Calculated properties

GFN1-xTB (tight binding) run on ordered WS0.75Se1.25 in P3m1, No. 156, P3m1 order with 30% unlike pairs finished: volume = 18.0 A^3/atom
vdW-DF-C09 run on Pb2MgSe2Te in P-3m1, No. 164, +2.4% uniaxial strain along [0001] (remark: without LO-TO splitting) finished: maximum zone-center phonon frequency (no LO-TO splitting) = 236 1/cm
DFT (PBE) run on InAl2P2As in P3m1, No. 156, +3.38% shear strain between [1-100] and [11-20] (remark: doubtful) finished: ⟨ε∞⟩ = 9.877, orientationally averaged refractive index in the long-wavelength limit = 3.143
DFT (PBE) run on Au4InSn in C2, No. 5 finished: near-Fermi-level density of states (DOS, window half-width ≈ 0.2 eV) = 0.310 states/eV per atom
AM05 run on PrO2 in Fm-3m, No. 225 finished: near-Fermi-level density of states (DOS, window half-width ≈ 0.2 eV) = 1.752 states/eV per atom, average Fermi velocity = 1.872 10⁵ m/s
rVV10 run on WVS2Te2 in P3m1, No. 156, on the lattice of WMoS2Te2 finished: avg. NN distance rNN = 2.528 Å, mean bond length between the V site and its 6 nearest neighbours = 2.557 Å
DFT-LDA run on CrMnO4 in Cmmm, No. 65, +2.4% uniaxial strain along [001] finished: magnetization M = 0.41 μB/atom [measured: unstrained Mn0.5Cr0.5O2 (alloy, orthorhombically distorted rutile, CaCl2 type, Pnnm): saturation moment per atom = 0.107 μB]
r²SCAN+SOC run on L12 LaPb3 in Pm-3m, No. 221, +2% biaxial strain in the (001) plane finished: near-Fermi-level density of states (DOS, window half-width ≈ 0.2 eV) = 0.652 states/eV per atom, average in-plane normal stress (+ tensile, − compressive) = 0.989 GPa